Computed values

At the r2SCAN level, Mg substituting for Zn in ZnCd3O4 in P-43m (1 in 4) shows a substitution energy of -2.55 eV.
According to SevenNet-0 (machine-learned potential), KScHf2O6 in Pmm2 has a cell volume per atom of 14.4 Å^3/atom.